DFT results

We ran r2SCAN on interstitial Ti in zinc-blende GaAs (F-43m) (charge +1, 3 unpaired electrons) and found that its separation between the titanium atom and each of its 4 nearest gallium atoms is 2.63 Å, its Ti–Ga stretching force constant for the 4 nearest Ga neighbors is 3.7 eV/Å², its separation between the titanium atom and each of its 6 nearest arsenic atoms is 2.86 Å and its Ti–As stretching force constant for the 6 nearest As neighbors is 2.1 eV/Å².